Computed values

Formula, Symmetry, Method, Result
CaCu5-type LaCo5, -, r2SCAN, magnitude of the spin polarisation of the Fermi-level density of states 64 %
monoclinic Na5Ca7Co4N12, C2, r2SCAN, magnitude of the spin polarisation of the Fermi-level density of states 12 %; min(E_non-FM) − E_FM -22.9 meV per magnetic atom